When LiLuS$_2$ (lithium lutetium sulfide) (space group I4$_1$/amd) is calculated with DFT (r2SCAN), the elastic stiffness constant C$_{33}$ is 82.78 GPa, the elastic stiffness constant C$_{44}$ is 39.58 GPa, the Poisson's ratio (Hill) is 0.213, the polycrystalline longitudinal sound velocity is 4.857 km s⁻¹, the polycrystalline transverse sound velocity is 2.933 km s⁻¹ and the θ$_D$ from the mean sound velocity is 358.8 K. We ran DFT (r2SCAN) on Ba2RhAuN (space group P4/mmm) and found that its elastic stiffness constant C$_{33}$ is 249.8 GPa, its elastic stiffness constant C$_{44}$ is 17.76 GPa, its Poisson's ratio (Hill) is 0.306, its polycrystalline longitudinal sound velocity is 3.648 km s⁻¹, its polycrystalline transverse sound velocity is 1.929 km s⁻¹ and its θ$_D$ from the mean sound velocity is 219.7 K.